First-principles data

When O loss from RuO(MeC(NMe)2)* on Ru(0001) giving Ru(MeC(NMe)2)* + O* (Me-amd: N,N'-dimethylacetamidinate) is calculated with rev-vdW-DF2, the transition-state Ru–O bond length for the bond being broken is 2.59 Å, the imaginary frequency of the transition state (magnitude, rigid slab) is 170 1/cm, the Q_ads^TS (Bader, net) is -1.20 e and the ZPE correction to the forward barrier is -0.04 eV.